K4Pd2TeSe3 in Cm by r²SCAN (remark: doubtful) => mean electronic relative permittivity 6.204, long-wavelength refractive index (mean over directions) 2.491
CoCs₂FS₂ in P3̄m1, #164, uniaxial strain ε = +0.75% along [0001] by GGA-PBEsol => lowest optical phonon at the zone centre (negative if imaginary) 48.67 cm⁻¹
Hf₃Sn in Pm3̄m, #221 by r²SCAN => volume 21.5 Å³/atom
Y2Zn6Mg in P-3m1 by PET-MAD-S 1.6 (machine-learned potential) => elastic constant C44 34.11 GPa, Poisson's ratio (Hill average) 0.351, longitudinal speed of sound in a polycrystal 4.023 km/s, transverse speed of sound in a polycrystal 1.927 km/s, elastic Debye temperature 243.2 K
KCd2BO3BrCl in R3, on the lattice of RbCd2BO3BrCl by HSE => lowest optical phonon at the zone centre (negative if imaginary) 31.31 cm⁻¹
Co₃Fe₂Mn in P4/mmm, #123 by HISS (remark: without LO-TO splitting) => top optical phonon 299 cm-1
ordered AlSb₀.₆As₀.₄ in Cm, #8 by HSE => energy of formation -0.40 eV/atom
F₆FeSr in R3̄, #148 by CHGNet 0.3.0 (machine-learned potential) (remark: without LO-TO splitting) => top optical phonon 458 cm-1
LiPSr in P6̄m2, #187, (112̄0) biaxial strain, ε∥ = +2.4%, ε⊥ = 0 by HSE => computed band gap 1.31 eV
Ba₆S₅Te in C2/m, #12 by HSE => computed smallest direct gap 2.979 eV
ordered Zr₀.₂₅Ti₀.₇₅S₂ in R3̄m, #166, under 3 GPa by TM => computed band gap 0.00 eV
AgCu₂ in Cmcm, #63, in the Cu₂In lattice by GGA-PBEsol => electron-phonon coupling constant λ 0.240, electrons' mean free path at 300 K 19.76 nm
MgHfAs2 in R-3m by BEEF-vdW => energy of formation -0.72 eV/atom
CuGeZn₂ in Pmm2, #25 by PET-OMAD-S (machine-learned potential) (remark: doubtful: it relaxed to a cell whose proportions differ from the given one's by over 8%) => energy of formation 0.08 eV/atom
CdZn2Te3 in Cc by r²SCAN => shortest distance from Te to its first shell of neighbours 2.641 Å, longest distance from Te to its first shell of neighbours 2.829 Å
SnHfO3 in R3m by GGA-PBEsol => mean electron mass 0.37 m_e